Calculated properties

Crystal & System & Functional & Remark & Net spin moment (charge state 0) [μB] & Shortest distance across the vacancy, Ga-Ga (charge state 0) [Å] & Largest Hirshfeld spin of one atom, on Ga (charge state 0) [μB] \\
\hline
near-interface V_As in a pseudomorphic Al0.25Ga0.75As/GaAs(001) heterostructure & 0.7 Å into the GaAs from interface 1, at a site bonded to 4 Ga & HSE06 & one site in one model & 1 & 2.88 & 0.32 \\